Calculated properties

Compound, Space group, System, Functional, Remark, Result
LaAl2BO6, "R32, no. 155", -, vdW-DF-C09, doubtful: it includes the strain energy of another functional's geometry, ΔE_f -2.83 eV per atom
Cd2MnO4, Fmmm, on the lattice of Pb2MnO4, DFT-PBE, doubtful, "near-Fermi-level density of states (DOS, window half-width ≈ 0.4 eV) 0.082 states/eV per atom"